Calculated properties

electron-attachment-induced fragmentation of vapor-phase MoBr$_2$ into MoBr⁻ and neutral Br
functional: CCSD(T)//ωB97X-D3(BJ)
remark: not checked against measurements
0 K thermochemical threshold energy: 1.92 eV

a-HfO$_2$ with an OH site density of 6.7 sites/nm², reaction [C4H9O3P]H* + Ru(EtCp)2 → [C4H9O3P]Ru(EtCp)* + EtCpH (Ru(EtCp)2 = bis(ethylcyclopentadienyl)ruthenium) at a full inhibitor layer of butylphosphonic acid (bound by BuPO3H2 + OH* → PC4H10O3* + H2O; 3.3 per nm²), less one molecule per cell,, supercell area 1.19 nm², p$_{gas}$ = 10 Pa
functional: transition-state theory on rev-vdW-DF2//r2SCAN+rVV10
remark: not checked against measurements; from a constrained structure, not a true saddle; one patch of a glass that a learned potential made; with estimated vibrations
log10 of the site-normalised net rate (s⁻¹) at 150 °C, parallel reactions not considered: -22.5
log10 of the site-normalised net rate (s⁻¹) at 250 °C, parallel reactions not considered: -18.4
log10 of the site-normalised net rate (s⁻¹) at 350 °C, parallel reactions not considered: -15.8

water attack facilitated by H$_2$SO$_4$(aq) on the SiN_x model cluster SiF$_3$-NHSiH$_3$ with rupture of the Si–N bond, explicit solvation by 3 extra waters, 1 molar etchant in preassociated form, associative channel
functional: LC-ωPBE-D3(BJ)/SMD//B3LYP-D4
remark: this method missed its lab check; no saddle was found, so a constrained structure stands in for it
Gibbs energy of the sixth activated complex (Si-N cleavage) minus the summed Gibbs energies of the isolated reactants at 25 °C: 19.6 kJ mol⁻¹

BaTiO$_3$ (perovskite), (110) film clamped to the lattice of SrRuO3, space group Amm2
functional: PBEsol
remark: not checked against measurements
minimum Γ-point optical phonon wavenumber (20-atom cell, without LO/TO splitting): 105 cm-1
frequency of the highest zone-center optical mode (20 atoms per cell, no LO/TO splitting): 791 cm-1